formula, case, theory, remark, result
In-Ga-O in the amorphous phase (In:Ga at. ratio 1:2), "Ga atom (neighbours O at 1.85, 1.86, 1.87 and 2.06 Å; H at 1.89 Å; nearest metal Ga at 2.81 Å; 1.45 Å from the defect) at an O vacancy holding one H (charge 0; as H on metal; the missing O was bonded to 1 In and 3 Ga; nearest metals Ga at 1.4 Å, Ga at 2.2 Å, In at 2.3 Å, Ga at 2.7 Å and Ga at 3.3 Å)", r2SCAN, a learned potential made the glass; it may ionize in a larger cell; this form is never the stable one in HSE06, s contribution to the local spin moment in the PAW sphere 0.012 electrons; spin-up minus spin-down p occupancy of the atom's PAW sphere 0.016 electrons; local d spin magnetization in the PAW sphere 0.012 electrons
"amorphous multicomponent oxide with In, Ga and Zn cations in a mole ratio of 1:3:2", "H atom (neighbours Ga at 1.67 Å (which has 3 O), Zn at 1.75 Å (3 O); nearest O at 2.79 and 2.94 Å) at an O vacancy holding one H (charge 0; as H on metal; the missing O was bonded to 2 Ga and 1 Zn; nearest metals Ga at 2.0 Å, Zn at 2.0 Å, Ga at 2.1 Å, Ga at 3.4 Å and Zn at 3.9 Å)", r2SCAN, a learned potential made the glass; this form is never the stable one in HSE06, s contribution to the local spin moment in the PAW sphere 0.013 electrons
"amorphous multicomponent oxide with In, Ga and Zn cations in a mole ratio of 1:4:1", "H atom (neighbours Ga at 1.57 Å (which has 4 O); nearest O at 2.48 and 2.48 Å) at an O vacancy with one H 2.3 Å away (charge 0; as H on metal; the missing O was bonded to 1 In and 2 Ga; the metals nearest to the vacant site are Ga at 1.7 Å, Ga at 2.0 Å, In at 2.2 Å, Zn at 3.1 Å and Ga at 3.2 Å)", HSE06 on r²SCAN geometries, a learned potential made the glass; this form is never the stable one in HSE06, s contribution to the local spin moment in the PAW sphere 0.030 electrons
amorphous InGaZnO4 of low density (5.53 g/cm³), "Ga atom (neighbours O at 1.83, 1.84, 1.86 and 1.91 Å; nearest metal In at 3.02 Å; 5.27 Å from the defect) at an O vacancy holding one H (charge 0; as H on metal; the missing O was bonded to 1 In and 2 Zn; nearest metals Zn at 1.5 Å, Zn at 2.2 Å, In at 2.3 Å, Ga at 3.0 Å and Zn at 3.4 Å)", r2SCAN, a learned potential made the glass; it may ionize in a larger cell; this form is never the stable one in HSE06, s contribution to the local spin moment in the PAW sphere 0.003 electrons; spin-up minus spin-down p occupancy of the atom's PAW sphere 0.003 electrons; local d spin magnetization in the PAW sphere 0.001 electrons
amorphous In-Ga-Zn oxide (In:Ga:Zn = 1:1:2), "Ga atom (neighbours O at 1.84, 1.84, 1.88 and 2.11 Å; H at 1.90 Å; nearest metal Zn at 2.94 Å; 1.9 Å from the defect) at an O vacancy holding one H (charge 0; as H on metal; the missing O was bonded to 1 In, 1 Ga and 2 Zn; nearest metals In at 1.6 Å, Zn at 2.3 Å, Zn at 2.4 Å, Ga at 2.4 Å and Ga at 3.5 Å)", HSE06 on r²SCAN geometries, a learned potential made the glass; this form is never the stable one in HSE06, s contribution to the local spin moment in the PAW sphere 0.005 electrons; spin-up minus spin-down p occupancy of the atom's PAW sphere 0.015 electrons; local d spin magnetization in the PAW sphere 0.009 electrons
Ga-Zn-O in the amorphous phase (Ga:Zn at. ratio 1:5), "O atom (neighbours Zn at 1.94 Å (which has 3 O), Zn at 1.95 Å (4 O), Zn at 1.98 Å (4 O), Zn at 2.02 Å (4 O); 2.9 Å from the defect) at an O vacancy holding one H (charge 0; as H on metal; the missing O was bonded to 1 Ga and 2 Zn; nearest metals Ga at 1.6 Å, Zn at 1.9 Å, Zn at 1.9 Å, Zn at 2.9 Å and Ga at 3.2 Å)", HSE06 on r²SCAN geometries, a learned potential made the glass; it may ionize in a larger cell; this form is never the stable one in HSE06, s contribution to the local spin moment in the PAW sphere 0.007 electrons; spin-up minus spin-down p occupancy of the atom's PAW sphere 0.053 electrons
"amorphous multicomponent oxide with In, Ga and Zn cations in a mole ratio of 3:1:1", "In atom (neighbours O at 2.14, 2.15, 2.21, 2.26, 2.27 and 2.31 Å; nearest metal Ga at 3.21 Å; 4.72 Å from the defect) at an O vacancy holding one H (charge 0; as H on metal; the missing O was bonded to 3 In; nearest metals In at 2.0 Å, In at 2.1 Å, In at 2.1 Å, Ga at 3.5 Å and In at 3.8 Å)", LAK on r²SCAN geometries, a learned potential made the glass; it may ionize in a larger cell; this form is never the stable one in HSE06, s contribution to the local spin moment in the PAW sphere 0.003 electrons; spin-up minus spin-down p occupancy of the atom's PAW sphere 0.001 electrons; local d spin magnetization in the PAW sphere 0.001 electrons
Ga-Zn-O in the amorphous phase (Ga:Zn at. ratio 2:1), "Ga atom (neighbours O at 1.86, 1.91 and 1.92 Å; nearest metal Ga at 2.92 Å; 2.04 Å from the defect) with the most spin in its sphere at an O vacancy holding one H (charge 0; as H on metal; the missing O was bonded to 2 Ga and 1 Zn; nearest metals Ga at 1.8 Å, Ga at 2.0 Å, Zn at 2.4 Å, Ga at 3.6 Å and Ga at 3.6 Å)", r2SCAN, a learned potential made the glass; it may ionize in a larger cell; this form is never the stable one in HSE06, s contribution to the local spin moment in the PAW sphere 0.199 electrons; spin-up minus spin-down p occupancy of the atom's PAW sphere 0.115 electrons; local d spin magnetization in the PAW sphere -0.002 electrons
"amorphous multicomponent oxide with In, Ga and Zn cations in a mole ratio of 1:3:6", "O atom (neighbours Ga at 1.89 Å (which has 5 O), Ga at 1.90 Å (3 O), In at 2.16 Å (6 O), Zn at 2.32 Å (5 O); 3.0 Å from the defect) at an O vacancy with one H 2.3 Å away (charge 0; as H on metal; the missing O was bonded to 1 Ga and 2 Zn; the metals nearest to the vacant site are Ga at 1.7 Å, Zn at 1.8 Å, Zn at 2.2 Å, Zn at 2.6 Å and Ga at 3.2 Å)", r2SCAN, a learned potential made the glass; this form is never the stable one in HSE06, s contribution to the local spin moment in the PAW sphere 0.004 electrons; spin-up minus spin-down p occupancy of the atom's PAW sphere 0.032 electrons
In-Zn-O in the amorphous phase (In:Zn at. ratio 5:1), "In atom (neighbours O at 2.13, 2.18, 2.18, 2.18, 2.19 and 2.29 Å; nearest metal In at 3.09 Å; 4.64 Å from the defect) at an O vacancy with one H 2.5 Å away (charge 0; as H on metal; the missing O was bonded to 3 In and 1 Zn; the metals nearest to the vacant site are In at 2.0 Å, In at 2.4 Å, In at 2.5 Å, In at 2.5 Å and Zn at 3.7 Å)", LAK on r²SCAN geometries, a learned potential made the glass; it may ionize in a larger cell; this form is never the stable one in HSE06, s contribution to the local spin moment in the PAW sphere 0.002 electrons; spin-up minus spin-down p occupancy of the atom's PAW sphere 0.000 electrons; local d spin magnetization in the PAW sphere 0.001 electrons
amorphous In-Ga-Zn oxide (In:Ga:Zn = 2:1:1), "H atom (neighbours Ga at 1.73 Å (which has 3 O), In at 1.91 Å (3 O); nearest O at 2.58 and 2.66 Å) at an O vacancy holding one H (charge 0; as H on metal; the missing O was bonded to 2 In and 1 Ga; nearest metals In at 1.7 Å, Ga at 2.0 Å, In at 2.2 Å, Zn at 3.8 Å and In at 3.9 Å)", HSE06 on r²SCAN geometries, a learned potential made the glass; it may ionize in a larger cell; this form is never the stable one in HSE06, s contribution to the local spin moment in the PAW sphere 0.055 electrons
amorphous In-Ga-Zn oxide (In:Ga:Zn = 1:2:1), "O atom (neighbours Ga at 1.85 Å (which has 3 O), Zn at 1.90 Å (4 O), In at 2.05 Å (5 O); 3.2 Å from the defect) at an O vacancy holding one H (charge 0; as H on metal; the missing O was bonded to 2 Ga and 1 Zn; nearest metals Zn at 1.7 Å, Ga at 1.9 Å, Ga at 1.9 Å, Ga at 3.1 Å and Zn at 3.3 Å)", HSE06 on r²SCAN geometries, a learned potential made the glass; it may ionize in a larger cell; this form is never the stable one in HSE06, s contribution to the local spin moment in the PAW sphere 0.010 electrons; spin-up minus spin-down p occupancy of the atom's PAW sphere 0.050 electrons